DFT results

Calculations on gallium replacing aluminum in α-aluminum(III) oxide [R-3c] with HSE (remark: shallow levels aren't counted) yield a highest stable charge of 1 e.
With HSE, we obtain for diffusion of interstitial molybdenum in bulk 2H-tungsten(IV) selenide (charge state +1, unpaired electrons: 5) a migration barrier (within the (0 0 1) plane) of 0.58 eV.